When Y3AlO6 (R-3) is calculated with r2SCAN+rVV10, the magnetic moment per atom is 0.00 μB per atom.
We ran r²SCAN on calcite calcium carbonate and found that its magnetic moment per atom is 0.00 μB per atom.
When antiperovskite Sr3PbO (Pm-3m) is calculated with r²SCAN, the magnetic moment per atom is 0.00 μB per atom.
When Pb7MgSn24Te32 (R3m) is calculated with HSEsol, the magnetic moment per atom is 0.00 μB per atom.
When Ba3Cu4As4 (Immm) is calculated with r²SCAN, the magnetic moment per atom is 0.00 μB per atom.
We ran r²SCAN on NiVTe2 (P-3m1) and found that its magnetic moment per atom is 0.00 μB per atom.
We ran r2SCAN+rVV10 on La4PtSe3 (R-3m) and found that its magnetic moment per atom is 0.00 μB per atom.
When Ba2LaAsO6 (Fm-3m) is calculated with GGA-PBEsol, the magnetic moment per atom is 0.00 μB per atom.
We ran r2SCAN0 on MnSn8Ge7F48 (Fmmm) (remark: the magnetic order is undecided) and found that its magnetic moment per atom is 0.05 μB per atom.
We ran HSE06+D3 on GeSe15O32 (Cm) and found that its magnetic moment per atom is 0.00 μB per atom.
We ran r²SCAN on UNiSi (Pnma) and found that its magnetic moment per atom is 0.00 μB per atom.
When HfNi6Si4 (R-3m) is calculated with GGA-PBEsol, the magnetic moment per atom is 0.00 μB per atom.
When VGe (P213) is calculated with r²SCAN, the magnetic moment per atom is 0.00 μB per atom.
When Sm4CoAl (F-43m) is calculated with r²SCAN (remark: 4f moments left out; the magnetic order is undecided), the magnetic moment per atom is 0.00 μB per atom.
When AuSb2 (C2/c) is calculated with r²SCAN, the magnetic moment per atom is 0.00 μB per atom.
We ran r2SCAN+U on Mg3Mn5O4(BO3)4 (P1) (remark: the magnetic order is undecided) and found that its magnetic moment per atom is 0.18 μB per atom.
We ran r²SCAN on Pd13S2 (P-1) and found that its magnetic moment per atom is 0.00 μB per atom.
We ran r2SCAN+rVV10 on BiScO4 (P2/c) and found that its magnetic moment per atom is 0.00 μB per atom.
We ran r2SCAN+rVV10 on Cs2Ni(NO3)4 (P-1) (remark: the magnetic order is undecided) and found that its magnetic moment per atom is 0.11 μB per atom.
We ran r²SCAN on NdHfIr (P4/nmm) (remark: 4f moments left out) and found that its magnetic moment per atom is 0.00 μB per atom.
When Ca6SnO8 (Fm-3m) is calculated with r²SCAN, the magnetic moment per atom is 0.00 μB per atom.
When Cu16In7RhO32 (C2) is calculated with r2SCAN+U, the magnetic moment per atom is 0.00 μB per atom.
We ran r2SCAN+rVV10 on ordered Hg0.25Cd0.75Te (P-4m2) and found that its magnetic moment per atom is 0.00 μB per atom.
When Mn4Sb3Te (P-6m2) is calculated with r²SCAN (remark: the magnetic order is undecided), the magnetic moment per atom is 0.00 μB per atom.
We ran r²SCAN on Fe2CoAl (Immm) and found that its magnetic moment per atom is 1.61 μB per atom.
When BiRu2O6 (P-31m) is calculated with r²SCAN, the magnetic moment per atom is 0.00 μB per atom.
We ran r2SCAN+rVV10 on SrPtIn6 (P4/mmm) and found that its magnetic moment per atom is 0.00 μB per atom.
When CoNi6Cu (R-3m) is calculated with r²SCAN (remark: the magnetic order is undecided), the magnetic moment per atom is 0.75 μB per atom.
When TlDy6S4 (Cmcm) is calculated with r²SCAN (remark: 4f moments left out), the magnetic moment per atom is 0.00 μB per atom.
We ran r²SCAN on γ2-Mn5Al8 and found that its magnetic moment per atom is 0.00 μB per atom.
When Zr3TaFe8 (R3m) is calculated with r²SCAN, the magnetic moment per atom is 1.22 μB per atom.
When Zn2P2S6 (zinc phosphorus trisulfide) (C2/m) is calculated with r2SCAN+rVV10, the magnetic moment per atom is 0.00 μB per atom.